compound & symmetry & case & theory & remark & result \\
\hline
perovskite (SrTiO$_3$)_4 containing 1 substitutional Hf at Ti positions & - & (001)-oriented film under +2% biaxial strain, space group P1, pseudocubic setting with a ≤ b & r2SCAN+rVV10 & this method missed its lab check; for one orientation of the dopants; the cell is polar, so this may be a frozen ferroelectric's response; r2SCAN+rVV10 missed a lab check of how strain shifts anatase's soft mode; omits the quantum motion that keeps real SrTiO3 non-polar & soft-mode frequency along the a axis 205 cm⁻¹; wavenumber of the soft transverse optical phonon polarised along b 53 cm⁻¹; c-axis soft-mode frequency 105 cm⁻¹; soft-mode fraction of the ionic dielectric constant along a 0.20; fractional soft-mode contribution to ε$_{ion}$ along b 0.14; soft-mode fraction of the ionic dielectric constant along c 0.57 \\
cubic yttrium oxide & Ia$\bar{3}$, #206 & Ag interstitial defect ($\mathrm{Ag_{i}}$) & r2SCAN with HSE06 band edges & a lower state may be missing; the carriers may be the host's own; a charge may not be stable; a further charge may be stable & highest stable defect charge state 3 e \\
silicon & - & Ge interstitial defect ($\mathrm{Ge_{i}}$), N↑ − N↓ equivalent to 0 μB at q = +2 and 1 μB at q = +1 & HISS & one charge is never the lowest (negative U); such barriers missed their lab check, and real ones can be far lower & hole capture barrier E$_b$ (classical, CCD, initial charge state q = +1) 0.32 eV \\
neutral Cu atom interacting with a neutral Kr atom in vacuum & - & different orbitals for different spins, lowest state found & scalar-relativistic r2SCAN & - & expectation value of the total spin-squared operator S² at r = 0.6 Å 0.76; expectation value of the total spin-squared operator S² at r = 0.7 Å 0.77; expectation value of the total spin-squared operator S² at r = 0.8 Å 0.75; expectation value of the total spin-squared operator S² at r = 0.9 Å 0.75; expectation value of the total spin-squared operator S² at r = 1 Å 0.75; expectation value of the total spin-squared operator S² at r = 1.1 Å 0.75 \\
CpH adsorbed on α-cristobalite SiO2(101) with 4.9 single silanols per nm² & - & non-dissociative adsorption, θ = 0.61 nm⁻² & r2SCAN+rVV10 & - & adsorbate net charge from Bader analysis 0.04 e; adsorption-induced vacuum level shift -0.13 eV \\
Ag-doped Σ9 (221)[1$\bar{1}$0] symmetric tilt grain boundary in bcc Mo & - & sitting substitutionally on Mo positions, solute excess counted as 3.36 solute atoms per nm² & r2SCAN + Landauer transport & this method missed its lab check on pure metals' clean boundaries; may not be converged & additional specific resistance due to the solute 0.024 fΩ m²; RA product 0.918 fΩ m²; R̄ 52.4 %; area-normalised Landauer conductance, G/A 0.5705 ×10¹⁵ S/m² \\
diamond-cubic Ge & Fd-3m & N on Ge's site, at the measured lattice, charge -1, atom: Ge with 1 N at 1.94 Å and 3 Ge at 2.44 to 2.53 Å, 1.9 Å from the defect & DFT-r2SCAN & - & Ge Bader charge q (ground state) 0.51 e; defect-induced change in the Bader charge on germanium 0.51 e \\
β-Ga2O3 & C2/m & S on O's site next to interstitial Ga, charge +1, on the Ga site with 6 O at 1.94 to 2.08 Å and the O site with 3 Ga at 1.84 to 1.94 Å & DFT-r2SCAN & such values missed their lab check, which had only other elements & initial-state ΔBE(Ga 2p) vs. defect-free crystal (single atom at r = 0.3 Å from defect center) 0.22 eV; initial-state ΔBE(Ga 2p) vs. defect-free crystal (single atom at r = 2.0 Å from defect center) 0.27 eV; initial-state ΔBE(Ga 2p) vs. defect-free crystal (single atom at r = 3.0 Å from defect center) 0.80 eV; initial-state ΔBE(Ga 2p) vs. defect-free crystal (single atom at r = 4.3 Å from defect center) 0.51 eV; Ga 2p ΔBE (initial state, defective minus perfect crystal, 3-atom average at 4.4 Å from the defect center) 0.50 eV; initial-state ΔBE(Ga 2p) vs. defect-free crystal (single atom at r = 5.7 Å from defect center) 0.52 eV \\
CoSi2 & Fm-3m & fluorite-type structure, in compression along [100], other stresses relaxed & DFT-r2SCAN & past the first instability in r2SCAN & d(Si–Si) of the most stretched bond at a compressive strain of 26% 2.954 Å; d(Si–Si) of the most stretched bond at a compressive strain of 28% 2.995 Å; d(Si–Si) of the most stretched bond at a compressive strain of 30% 3.038 Å \\
one adsorbed Au atom on an Ir(111) substrate & - & - & r2SCAN+rVV10 & - & nearest-neighbor Ir distance at the lowest-energy site 2.68 Å; adatom z coordinate at its ground-state site, with the clean surface's topmost atom at z = 0 2.16 Å; Bader charge at the lowest-energy site -0.07 e; magnitude of the Hirshfeld atomic spin population N↑ − N↓ of the adatom at the minimum-energy site 0.00 Bohr magnetons; E$_{hcp}$ − E$_{fcc}$ 0.081 eV \\
(N$_2$)_i in amorphous In–Ga–Zn–O (In:Ga:Zn = 2:1:1) & - & site next to a void, relaxing at q = 0 to an N$_2$ molecule with one N–Zn bond of 2.40 Å and no metal bond on the other N, Fermi level at the CBM, referenced to gas-phase N$_2$ & DD-PBE0 & a learned potential made the glass; not checked against measurements; without dispersion; one site in one model & formation energy in charge state 0 1.63 eV \\
Dy2O3 & Ia-3 & B on O's site & G0W0@r2SCAN + r2SCAN relaxation energies & an unsure finite-size correction; a charge may not be stable; the host's gap may be too narrow; the carriers probably lie mostly on the host's atoms; not converged with the cell's size; not checked against measurements; 4f levels left out & transition level (5+/4+) above E$_v$ 2.71 eV; transition level (4+/3+) above E$_v$ 2.69 eV \\
polar orthorhombic ZrO$_2$ (space group 29) with cation-site Ba at 6.25% and compensating O vacancies on 3.12% of the O sublattice & - & zero stress, single Zr$_{30}$Ba$_2$O$_{62}$ SQS, lowest-energy unconstrained switching path found, 32 f.u. reversed & DFT-PBEsol & not checked against measurements & polarisation switching barrier 23.2 meV per formula unit \\
ion-pair production in the gas phase (e + WCl$_2$(OH) → WCl$_2$⁺ + OH⁻ + e) & - & - & ωB97M-V//ωB97X-D3(BJ) & not checked against measurements & E$_{th}$ (thermochemical, 0 K) 11.19 eV \\
Ruddlesden-Popper Sr4Zr3O10 & - & stress-free, space group P21/c, the ideal Ruddlesden-Popper cell's axes a ≤ b & DFT-PBEsol & the Ruddlesden-Popper cell can't hold tilts that may lower it & a 4.100 Å; lattice parameter b 4.100 Å; cell parameter along the c axis 28.967 Å; V$_f$.u. 243.49 Å3 \\
gaseous Mo(C2H4)(CO) & - & name: carbonyl(ethylene)molybdenum & PBE0-D3(BJ)//ωB97X-D3(BJ) & a ground state's spin is unsure & spin-splitting energy E$_{singlet}$ − E$_{quintet}$ (no ZPE) 0.26 eV; electronic energy of the S = 1 state relative to the S = 2 state 0.22 eV \\
Au_3 cluster adsorbed on a freestanding MoS$_2$ monolayer with a top-side S vacancy concentration of 1/16 & - & lowest-energy geometry found, no chemical reaction with the support & rev-vdW-DF2 & the same calculation in r2SCAN+rVV10 missed its lab check & E$_f$/atom, referenced to the bulk metal 0.86 eV; per-atom atomization energy of the supported cluster, to free atoms and the bare surface 2.51 eV \\
ZrSiO4 & I41/amd & vacancy of Zr, charge -3, spin 1/2, about Cs symmetry, nucleus: Zr with 8 O at 2.10 to 2.31 Å, 4.22 Å from the atom with the most spin & r2SCAN on HSE06 geometries & this charge is never the stable one; the state is in doubt & C$_Q$(⁹¹Zr) -27.1 MHz; local spin population from Voronoi analysis 0.000 electrons \\
ordered Hf$_{0.5}$Zr$_{0.5}$O$_2$ & Pc, #7 & vacancy on the O sublattice ($\mathrm{V_{O}}$), polar orthorhombic phase, Hf and Zr in alternate (001) planes, charge -1, spin 1/2, on the O site with 2 Hf and 2 Zr at a mean 2.19 Å, about C1 symmetry, nucleus: Hf with 6 O at 2.04 to 2.23 Å, 3.39 Å from the atom with the most spin & r2SCAN on HSE06 geometries & hardly checked against measurements for such a metal; the isotropic part lacks core polarization & A$_{iso}$(¹⁷⁷Hf) 66.0 MHz; axial part (A∥ − A$_{iso}$)/2 of the ¹⁷⁷Hf hyperfine tensor 4.87 MHz \\
InGaZnO$_4$ in the amorphous state & - & In atom (bonded to 5 O; 3.27 Å from the defect) at interstitial H (charge -1; as a hydroxyl; nearest metals Ga at 2.3 Å, In at 2.8 Å, In at 2.9 Å, In at 3.2 Å and In at 3.3 Å) & DFT-r2SCAN & not checked against measurements; a learned potential made the glass; it may ionize in a larger cell; metals trap two of the electrons, and in HSE06 such forms are almost never as stable as charge +1; without the cell's charged background, about 0.2 eV higher per unit of positive charge; with the core hole its sign may differ & initial-state In 1s binding energy relative to the average for indium in the defect-free film -0.34 eV; initial-state indium 1s core-electron binding energy minus that of the same atom without the defect -0.25 eV \\
an O vacancy with added H near the interface of amorphous HfO2 on amorphous InGa3Zn2O8 & - & 0.7 Å into the amorphous InGa3Zn2O8 from interface 1 & DFT-HSE06 & one site in one model; the passivant doesn't stay bonded at the defect & M$_{tot}$ (spin) for charge state +1 0.00 Bohr magnetons; shortest interatomic distance from the H atom to a bonded neighbour, O, charge state +1 0.963 Å; intrinsic atomic orbital charge, H atom, q = +1 0.39 e \\
aqueous cleavage of the Si-O bond of Si(CH3)(OCH3)(CH2OC(O)(C(CH3)(=CH2)))-OCH3 by acid hydrolysis with H3O⁺ & - & associative attack at 1 molar etchant, with 3 more water molecules included explicitly & r2SCAN-D4/SMD//B3LYP-D4 & this method missed its lab check; the change with temperature is unreliable; probably too high, as the hydronium must stay beside the bond & base-10 logarithm of the per-bond Eyring rate in s⁻¹ at 80 °C and an etchant concentration of 1 mol L⁻¹ 1.8; base-10 logarithm of the per-bond Eyring rate in s⁻¹ at 160 °C and an etchant concentration of 1 mol L⁻¹ 2.0 \\
unimolecular decomposition of CHF$_3$(g) to CHF$_2$(g) and F(g) & - & - & B2GP-PLYP-D3(BJ)//ωB97X-D3(BJ) & not checked against measurements & D_0 5.31 eV \\
organosilicate glass (SiCOH) with two methyl groups to three Si (modelled as Si27C18O45H54) & - & reaction Si-CH3 + H2O → Si-OH + CH4 of one molecule with one Si-CH3 bond, at one 1.84 Å bond picked as typical, with the attacked Si bonded to 3 O and 1 C, and the leaving C to 3 H and 1 Si at angles of 110°, 111° and 111° to the bond & r2SCAN+rVV10 & not checked against measurements; the glass is a bond-switching model & relative energy ΔE of the reactant complex (free gas + empty glass = 0) -0.39 eV \\
anatase (TiO$_2$)_8 containing 1 substitutional Hf at Ti positions & - & (101) film at +2% biaxial strain, space group P1, the ideal anatase cell's axes & DFT (LDA) & not checked against measurements; the cell is polar, so this may be a frozen ferroelectric's response; includes local shifts around the defects & ionic polarization P$_{ion}$ (nominal charges) 1.2 μC/cm2 \\
Ti(CH3)2Cp adsorbed on Si-terminated C49-TiSi2(021) (axes a < c < b) & - & - & rev-vdW-DF2 & this method missed its lab check & reaction energy of formation from solid titanium, gaseous CH$_4$ and gaseous H$_2$ 4.91 eV \\
Ge (Fd-3m) with Sb on 1.85% of the Ge sites (8.1×10²⁰ cm⁻³) & - & periodic array of neutral dopants, at the undoped r2SCAN lattice, no spin-orbit coupling, conduction band edge taken at L & HSE06 on r2SCAN geometries & this method missed its lab check; the sampled k-points may miss some valleys & Fermi level relative to the valence band maximum 1.151 eV; blue shift of the absorption edge 0.473 eV; optical effective mass of the conduction electrons 0.175 mₑ; plasma energy E$_p$ without background dielectric screening 2.52 eV \\
the gas-phase protolysis MoCl5 + (CH3)3CNH2 → Mo((CH3)3CNH)Cl4 + HCl & - & - & ωB97M-V//ωB97X-D3(BJ) & this method missed its lab check on transition metals' reaction enthalpies & 298 K reaction enthalpy -38.7 kJ/mol; Gibbs free energy of reaction at 100 °C and 1 bar -25.3 kJ/mol; Gibbs free energy of reaction at 200 °C and 1 bar -21.3 kJ/mol; Gibbs free energy of reaction at 300 °C and 1 bar -17.5 kJ/mol; Gibbs free energy of reaction at 400 °C and 1 bar -13.7 kJ/mol \\
reaction SiCH3* → CH3* + Si* on Si-terminated TiSi(210) (axes b < c < a) & - & - & harmonic transition-state theory on RPBE//rev-vdW-DF2 & - & log10 k$_{fwd}$ (s⁻¹) at 200 °C 4.2; log10 k$_{fwd}$ (s⁻¹) at 300 °C 5.8; log10 k$_{fwd}$ (s⁻¹) at 400 °C 7.0; log10 of the backward rate constant in site⁻¹ s⁻¹ at 300 °C and unit coverages 9.0 \\
gas-phase reaction CH3NHCHCH2 → CH3NH2 + C2H2 & - & - & optB88-vdW//PBE0-D3(BJ) & not checked against measurements & ΔH_298K of reaction 171.0 kJ/mol \\
amorphous In-Ga-Zn oxide (In:Ga:Zn = 4:2:3) & - & Zn atom (neighbours O at 1.92, 1.99 and 2.00 Å; H at 1.58 Å; nearest metal In at 3.02 Å; 1.58 Å from the defect) at an O vacancy holding one H (charge -1; as H on metal; the missing O was bonded to 1 In, 1 Ga and 2 Zn; nearest metals Zn at 1.6 Å, In at 2.0 Å, In at 2.2 Å, Zn at 2.3 Å and Ga at 3.0 Å) & HSE06 ΔSCF on r2SCAN geometries & not checked against measurements; a learned potential made the glass; it may ionize in a larger cell; metals trap two of the electrons, and in HSE06 such forms are almost never as stable as charge +1; without the cell's charged background, about 0.2 eV higher per unit of positive charge & core-electron binding energy shift ΔCEBE of Zn 2p from the Zn mean in the defect-free film -0.12 eV \\
AuTl2 & I4/mcm & r2SCAN structure & PBEsol + Boltzmann transport with a constant relaxation time & the same calculation in r2SCAN missed its lab check on Hall coefficients for a constant mean free path & low-field Hall coefficient R$_0$ for H ∥ a at T = 295 K -4.09 ×10⁻¹⁰ m³/C; initial slope dρ_H/dB of the ordinary Hall resistivity at 295 K for B ∥ c (negative if electron-like) -0.467 ×10⁻¹⁰ m³/C; low-field ordinary Hall constant at 295 K, averaged over field directions (positive if hole-like) -2.88 ×10⁻¹⁰ m³/C \\